First-principles data

Compound  Symmetry  System  Functional  Remark  Electron effective mass [m_e]  experimental value
quartz (silicon(IV) oxide)  P3221  -  vdW-DF-C09  -  1.23  SiO2 (amorphous): electron mass = 0.5 m_e (film, tunnelling effective mass, thermally grown thin oxide, Fowler-Nordheim tunnelling)
C6H4BrNO3  P21/c  external pressure of 1 GPa  r²SCAN+rVV10  doubtful  1.92  -
Ag2AlCl6Na  R3  external pressure of 6 GPa  r2SCAN  doubtful  0.39  -
O3PbRu  P21/m  external pressure of 8 GPa  LDA  doubtful  2.18  -
Al4As3Ga4P5  P3m1  -  optPBE-vdW  -  0.18  -
At2ClLa  R3m  -  r²SCAN+rVV10  -  0.94  -
Ba2GeSe4  P21/m  -  PBEsol  -  0.33  -
HgMg2Se4Zn  R3m  -  r2SCAN  -  0.13  -
AgLuS2  I41md  external pressure of 1.5 GPa  mBEEF  -  0.30  -
AgFRaS  P4/nmm  [001] axis strained by +3%, remaining dimensions unchanged  HSE06  -  0.29  -
C10H10FeN4O10  P-1  at 3 GPa  LDA+U  -  2.09  -
Y3Ta2N5O2  I4/mmm  -  EV93  -  0.16  -